{"formula": "Pu2TeF4", "sg": "R-3m", "xc": "r²SCAN", "energy of formation [eV/atom]": -3.53}
{"formula": "Na₂TlPmI₆", "sg": "#146", "xc": "r²SCAN+rVV10", "energy of formation [eV/atom]": -1.36}
{"formula": "Mn₃Fe₂W(PO₄)₆", "sg": "#1", "xc": "r²SCAN+U", "energy of formation [eV/atom]": -2.25}
{"formula": "TlFeVSe₃", "sg": "#11", "xc": "r²SCAN", "energy of formation [eV/atom]": -0.69}
{"formula": "Ni6In2C", "sg": "Fm-3m", "xc": "r²SCAN", "energy of formation [eV/atom]": -0.11}
{"formula": "Cs₃ScNp₂Se₆", "sg": "#12", "xc": "r²SCAN+rVV10", "energy of formation [eV/atom]": -1.81}
{"formula": "Na₂Tm₂B₂TeO₁₀", "sg": "#14", "xc": "r²SCAN", "energy of formation [eV/atom]": -2.68}
{"formula": "Sr₂AuIn", "sg": "#11", "xc": "r²SCAN", "energy of formation [eV/atom]": -0.62}
{"formula": "CsGdPo2", "sg": "R-3m", "xc": "r²SCAN+rVV10", "energy of formation [eV/atom]": -1.38}
{"formula": "Sr2SnO(PO4)2", "sg": "C2/c", "xc": "r²SCAN", "energy of formation [eV/atom]": -2.78}
{"formula": "Sc₁₁Mg₉Rh₄", "sg": "#65", "xc": "r²SCAN", "energy of formation [eV/atom]": -0.38}
{"formula": "Ca₆Fe₂Sn₇", "sg": "#12", "xc": "r²SCAN", "energy of formation [eV/atom]": -0.51}
{"formula": "ordered AgTe₀.₅Se₀.₅S", "sg": "#36", "xc": "r²SCAN+rVV10", "energy of formation [eV/atom]": -0.02}
{"formula": "LaAg3Ti4O12", "sg": "Im-3", "xc": "r²SCAN", "energy of formation [eV/atom]": -2.52}
{"formula": "LaAu₂Ge₂", "sg": "#129", "xc": "r²SCAN", "energy of formation [eV/atom]": -0.65}
{"formula": "NbAsO₄", "sg": "#2", "xc": "r²SCAN+rVV10", "energy of formation [eV/atom]": -2.21}
{"formula": "Ag₃MoBr₆Cl₂", "sg": "#12", "xc": "r²SCAN+U+rVV10", "energy of formation [eV/atom]": -0.55}
{"formula": "Li4PaS5", "sg": "I4/m", "xc": "r²SCAN", "energy of formation [eV/atom]": -1.48}
{"formula": "InGa2Sb3", "sg": "Cc", "xc": "r²SCAN+rVV10", "energy of formation [eV/atom]": -0.20}
{"formula": "DyCu₃Ga₂", "sg": "#191", "xc": "r²SCAN", "energy of formation [eV/atom]": -0.36}
{"formula": "PdAu₆Zn₅", "sg": "#65", "xc": "r²SCAN", "energy of formation [eV/atom]": -0.24}
{"formula": "Ra₂MnZn₂As₂O₂", "sg": "#139", "xc": "r²SCAN", "energy of formation [eV/atom]": -1.46}
{"formula": "MgMn₃(P₂O₇)₂", "sg": "#14", "xc": "r²SCAN+U", "energy of formation [eV/atom]": -2.50}
{"formula": "Mn₂SnTe₄", "sg": "#62", "xc": "r²SCAN+rVV10", "energy of formation [eV/atom]": -0.36}